DFT results

ωB97M-V//ωB97X-D3(BJ) predicts that the gas-phase dissociative electron attachment e⁻ + Pt(cod) → Pt⁻ + cod (cod: 1,5-cyclooctadiene) (remark: not checked against measurements) has a 0 K thermochemical limit for the reaction of 0.49 eV.
HSE06 on r2SCAN+rVV10 geometries gives t-HfO2 (space group P42/nmc) co-doped with 6.25% Al and 6.25% Sc on cation sites plus 3.12% compensating V_O per O site (cell and ions relaxed to zero stress, single Hf28Al2Sc2O62 SQS cell) (remark: the same calculation in r2SCAN+rVV10 missed its lab check; the tetragonal cell is distorted, and is tetragonal only on average) an energy relative to the polar o-phase (Pca2_1) of -21.8 meV per formula unit.
r2SCAN+rVV10//rev-vdW-DF2 predicts that chlorine abstraction from adsorbed Al(N(CH3)2)3Cl by the aluminum/cobalt-terminated (110) face of CoAl to leave Al(N(CH3)2)3 and Cl on the surface (remark: this method puts whole depositions too far uphill; the slab's lower magnetic state isn't used) has a ΔEr (each adsorbed species calculated separately) of -0.40 eV.
a collision-limit estimate on CCSD(T)//PBE0-D3(BJ) predicts that the gas-phase reaction MoCl5Br → MoCl5 + Br (remark: not checked against measurements) has a log10(k∞,max/s⁻¹) at 200 °C of 10.8, a log10(k∞,max/s⁻¹) at 300 °C of 11.8 and a log10(k∞,max/s⁻¹) at 400 °C of 12.6.
GGA-PBEsol predicts that SiO2 in P3121, no. 152 (low-quartz structure, tension ∥ [0001], all other σij = 0) (remark: the same calculation in r2SCAN missed its lab check; in r2SCAN an instability sets in before the peak) has an ideal tensile strength σ_ideal at the first Cauchy stress maximum of 72.9 GPa.
transition-state theory on rev-vdW-DF2//r2SCAN+rVV10 predicts that the reaction Ru(tmm)(CO)3 → Ru(tmm)(CO)2* + CO* (Ru(tmm)(CO)3 = tricarbonyl(trimethylenemethane)ruthenium) at a full inhibitor layer of trimethylamine (bound by NMe3 → C3H8N* + ½ H2; 3.2 per nm²), less one molecule per cell, on bare Ru(0001) (1.57 nm² cell, gas at 10 Pa) (remark: not checked against measurements; from a constrained structure, not a true saddle; the inhibitors move aside, over an unknown barrier; the top may be a constrained point on the way into the layer; with estimated vibrations) has a log10 of the site-normalized net reaction rate in s⁻¹ at 150 °C, with competing channels neglected of -2.3, a log10 of the site-normalized net reaction rate in s⁻¹ at 250 °C, with competing channels neglected of -2.0 and a log10 of the site-normalized net reaction rate in s⁻¹ at 350 °C, with competing channels neglected of -1.8.
HSE06 on r2SCAN+rVV10 geometries predicts that HfO2 in the tetragonal P42/nmc structure with Ca replacing 3.12% of the cations, charge-balanced by vacancies on 1.56% of the O sites (polar-phase (001) in-plane lattice, ε∥ = -3%, this phase in its lowest-energy epitaxial orientation, single quasirandom Hf31CaO63 supercell) (remark: not checked against measurements) has a top of the occupied states relative to that of the polar orthorhombic Pca2_1 film, anion-aligned of 0.00 eV and an E_CBM − E_CBM(polar Pca21 film), aligned at the anions of 0.47 eV.
r2SCAN+rVV10 predicts that a free-standing (100) film of 8 cation layers cut from polar orthorhombic (Pca21) ZrO2 (polar axis c, in-plane lattice relaxed, with areas as cut, bare) (remark: not checked against measurements; the film left that phase as it relaxed, and what it became depends on the search; the k-mesh can miss a band edge) has an average ionization potential of the two surfaces of 8.26 eV, an electron affinity averaged over both surfaces of 3.89 eV and a calculated band-gap energy (counting any surface states) of 4.37 eV.
PW6B95-D3(BJ)//ωB97X-D3(BJ) gives the silylation channel of the gas-phase ZnCl2 + Si2H6 reaction leading to Zn(SiH3)Cl + SiH3Cl (remark: not checked against measurements) a ΔH‡ (298 K, singlet path, vs. separated reactants) of 104.7 kJ mol⁻¹.
RPBE + harmonic transition-state theory on rescaled r2SCAN geometries and vibrations predicts that diffusion of interstitial hydrogen in RuO2 in P42/mnm, no. 136 ((001) in-plane diffusion, the slowest direction, tunnelling not included) (remark: not checked against measurements; run without spin, though r2SCAN would give the crystal moments) has a log₁₀[D(100 °C)/(m² s⁻¹)] of -22.1, a log₁₀[D(400 °C)/(m² s⁻¹)] of -14.9, a log₁₀[D(800 °C)/(m² s⁻¹)] of -11.6, an Arrhenius activation energy Ea of diffusion at 400 °C of 1.19 eV and a log₁₀ of the diffusivity prefactor in m²/s at 400 °C of -6.0.
r2SCAN-D4//ωB97X-D3(BJ) gives the gas-phase ion-pair formation e⁻ + SnH3Me → SnH3⁺ + CH3⁻ + e⁻ (remark: not checked against measurements) a 0 K thermochemical limit for the reaction of 10.53 eV.
PBEsol ΔSCF on r2SCAN+rVV10 geometries predicts that an O atom (bonded to H and C, and to 2 Mo of the surface) of intact adsorbed EtOH on Mo(110), with half a layer of O in threefold hollows (2×1) (coverage 0.89 per nm²) (remark: not checked against measurements) has a core-level O 1s binding-energy shift (relative to O bonded to H and C in gaseous EtOH, after adding the adsorbate-free surface's work function) of 0.20 eV.
r2SCAN + Boltzmann transport with electron-phonon scattering predicts that B2 YAu in Pm-3m (remark: this method missed its lab check) has a phonon contribution to the electrical resistivity at 295 K of 26.4 μΩ·cm and a carrier mean free path of the electrons at 295 K, as the ρλ product over the electron-phonon resistivity of 4.59 nm.
rev-vdW-DF2 gives the reaction Co(CH2CHCH2)(CO)3* → Co(CH2CHCH)(CO)3* + H* on Co/Si-terminated CoSi(100) precovered with 14.1 Si per nm² (1.56 nm² cell) (remark: the surface itself rearranges) a dTS(C-H), breaking bond of 1.42 Å, a magnitude of the imaginary vibrational wavenumber at the saddle point, slab kept rigid of 613 cm⁻¹ and a net Bader charge of the adsorbate at the transition state of -1.16 e.
PBE0-D3(BJ)//ωB97X-D3(BJ) gives the gas-phase dissociative ionization e⁻ + AlMe2F → AlMe2 + F⁺ + 2 e⁻ (remark: not checked against measurements) a 0 K thermochemical limit for the reaction of 24.09 eV.
ωB97M-V without VV10//ωB97X-D3(BJ) gives gaseous WS3 (name: tungsten trisulfide) (remark: not checked against measurements) an electronic contribution to the mean static polarizability of 15.9 Å3.
HSE06 on r2SCAN+rVV10 geometries predicts that monoclinic (P21/c) ZrO2 with Ba on 3.12% of the cation sites and compensating vacancies on 1.56% of the O sites (clamped to the polar phase's (001) plane at -1% biaxial strain, in its own lowest orientation, one quasi-random Zr31BaO63 cell) (remark: not checked against measurements) has a calculated band-gap energy (counting any defect levels) of 5.31 eV.
r2SCAN-D4//ωB97X-D3(BJ) predicts that the gas-phase dissociation Hdmpd → dmpd + H (parent molecule: 2,4-dimethyl-1,3-pentadiene, dmpd: 2,4-dimethylpentadienyl radical) (remark: not checked against measurements) has a bond dissociation energy at 0 K of 3.26 eV.
ωB97M-V/C-PCM//B3LYP-D4 predicts that the SiH(SiH3)2-H + HOCl reaction (aqueous Si-H oxidation, cluster model of Si) (single-step oxidation in 1 M etchant, 3 extra water molecules treated explicitly) (remark: this method missed its lab check; the change with temperature is unreliable; B3LYP-D4 and ωB97M-V disagree, so the saddle may be misplaced) has a log10 of the Eyring rate constant per bond (s⁻¹) at 80 °C and 1 M etchant of -11.0.
r2SCAN+rVV10 gives defective CaTiO3 in the perovskite structure with 1 Ca vacancy and 2 Ti-site Ta per 8 f.u. (lowest-energy configuration found, zero stress, space group P1) (remark: not checked against measurements) a maximum displacement of oxygen atoms from their ideal sites of 0.52 Å.
harmonic transition-state theory on RPBE//rev-vdW-DF2 gives the reaction CpH* → (Cp)* + H* on Si-terminated TiSi(210) (axes b < c < a) (remark: the saddle is mainly another motion than the bond's breaking) a log10 of the backward rate constant in site⁻¹ s⁻¹ at 300 °C and unit coverages of 4.3 and a log10 of the reaction probability per incident gas molecule at 300 °C of -8.9.
ωB97M-V/SMD//B3LYP-D4 predicts that In–O bond breaking mediated by two HF in the In2O3 model compound In(OH)2(H2O)-OIn(OH)2(H2O) in water (pathway with the new ligand coordinating to the metal first, 3 additional explicit waters, preformed etchant complex at 1 mol/L) (remark: this method missed its lab check; the metal has fewer neighbors than in many solids, so may react far more easily than its film; the metal may hold too few waters; ωB97M-V's barriers on metals are below measured ones; forms with a further bridge, which can be much lower, were left out) has a Gibbs free energy barrier at 25 °C (largest rise from the reactants or any preceding minimum) of 41.8 kJ mol⁻¹ and a log10 of the per-bond transition state theory rate in s⁻¹ at 25 °C with 1 M preformed etchant complex of 5.5.
r²SCAN gives an O atom (bonded to 1 In and 2 Ga; to 1 In, 2 Ga and 1 Zn without the defect; 2.74 Å from the defect) at interstitial H (charge -1; as H on metal; nearest metals Ga at 1.6 Å, Ga at 2.4 Å, Zn at 2.4 Å, Ga at 2.8 Å and Zn at 2.9 Å) in amorphous In-Ga-Zn-O (In:Ga:Zn = 1:3:2) (remark: not checked against measurements; a learned potential made the glass; usually not the lowest form at this charge; includes a lasting rearrangement of the glass; without the cell's charged background, about 0.2 eV higher per unit of positive charge; with the core hole its sign may differ) an initial-state chemical shift of the O 1s binding energy from its mean in the defect-free film of 0.17 eV and an initial-state O 1s core-level shift (CLS) from the same atom's binding energy in the pristine structure of 0.17 eV.
r²SCAN predicts that a Zn atom (bonded to 5 O; 2.48 Å from the defect) at interstitial H (charge +1; as a hydroxyl; nearest metals Zn at 2.5 Å, Zn at 2.6 Å, In at 2.7 Å, Zn at 2.9 Å and Zn at 3.0 Å) in melt-quenched amorphous InGaZnO4 (quench rate 3 K/ps) (remark: not checked against measurements; a learned potential made the glass; without the cell's charged background, about 0.2 eV higher per unit of positive charge; with the core hole its sign may differ) has an initial-state chemical shift of the Zn 1s binding energy from its mean in the defect-free film of -0.03 eV and an initial-state Zn 1s core-level shift (CLS) from the same atom's binding energy in the pristine structure of -0.12 eV.
r2SCAN+rVV10//rev-vdW-DF2 gives the reaction Sc(cyclo[C(CH2)CHCHCHCH])(MeCp)2* → Sc(MeCp)2* + cyclo[C(CH2)CHCHCHCH]* on Al/Sc-terminated Al3Sc(111) (remark: the same calculation in rev-vdW-DF2 missed its lab check; a bond is so stretched that an adsorbate may be little more than its pieces; the path may rise further; the path may not begin at the reactant's pose; only an estimate, as no saddle converged) an activation energy (Ea) relative to the adsorbed reactant state of 0.39 eV.
r2SCAN + transition-state theory with r2SCAN vibrations predicts that Zr2Si in I4/mcm, no. 140 (stoichiometric composition) (remark: this method missed its lab check on diffusion in compounds; a lower path may exist) has an activation energy for net-transport (non-tracer) diffusion of whole formula units along the c axis at 300 °C of 5.58 eV, a log10[Df.u. (cm² s⁻¹)] for net mass transport, not tracer diffusion, at 100 °C, ∥ c of -75.4, a log10[Df.u. (cm² s⁻¹)] for net mass transport, not tracer diffusion, at 300 °C, ∥ c of -49.1, a log10[Df.u. (cm² s⁻¹)] for net mass transport, not tracer diffusion, at 400 °C, ∥ c of -41.8, a frequency factor D0 for net mass transport of complete formula units along [001], not tracer diffusion of 0.9 cm²/s and a ΔV* of the net-transport diffusivity of whole formula units (not tracer), along c of 1.17 atomic volumes.
PBEsol ΔSCF on r2SCAN+rVV10 geometries predicts that a surface Ir atom (bonded to 9 Ir, and to P of the adsorbate; 1.1 Å below the adsorbate-free surface's top heavy atom) beside reacted PCl3 (split into Cl2P (on Ir and O) and Cl (on Ir)) on Ir(111) surface with a 1/4 ML (2×2) oxygen overlayer in fcc hollow sites (surface coverage 0.98 nm⁻²) (remark: its lab check passed, but had no case like this; other products may be lower) has an Ir 4f7/2 core-level binding energy (CLBE, Fermi-level reference, aligned to one measured peak) of 60.68 eV and an iridium 4f7/2 core-electron binding energy shift (ΔCEBE) from the same level in the substrate of -0.13 eV.
r2SCAN+rVV10 predicts that the etch reaction Rh(s) + Hhfac(g) → Rh(hfac)(g) + 0.5 H2(g) of solid Rh in Fm-3m (remark: a structure isn't fully relaxed; another spin state is close in energy) has a total reaction energy per atom removed of 4.00 eV.
PBE0-D3(BJ)//ωB97X-D3(BJ) predicts that the gas-phase ion-pair formation e⁻ + Ir(allyl)(CO) → Ir(allyl)⁻ + CO⁺ + e⁻ (remark: not checked against measurements) has a 0 K thermochemical limit for the reaction of 16.00 eV.
HSE predicts that silicon at the titanium position in anatase TiO2 (remark: this charge state isn't settled) has a dNN(Si–O) at q = +4 of 1.62 Å, a Si dopant offset from the lattice site at q = +4 of 0.58 Å, a dNN(Si–O) at q = +3 of 1.64 Å, a Si dopant offset from the lattice site at q = +3 of 0.57 Å, a dNN(Si–O) at q = +2 of 1.65 Å and a Si dopant offset from the lattice site at q = +2 of 0.45 Å.
ωB97M-V//r2SCAN+rVV10 gives the reaction N-H* + MoO2Cl2 → N-MoOCl2(OH)* on AlN(0001) surface terminated by NH2 on three quarters of the top Al and by NH3 on the remaining quarter (in-plane cell area 1.00 nm²) (remark: r2SCAN+rVV10 missed its lab check on barriers; a higher saddle may lie on the way; other bonds change too; the polar slab has an unscreened field) a ΔETS (vs. separated reactants) of -0.14 eV.
rev-vdW-DF2//r2SCAN+rVV10 gives the reaction GaCl(g) → GaCl* (adsorption of a growth species) on clean Ge(001) 2×1 (in-plane supercell area 2.56 nm²) (remark: not checked against measurements) an adsorption energy Ead (more negative means stronger binding) of -1.06 eV.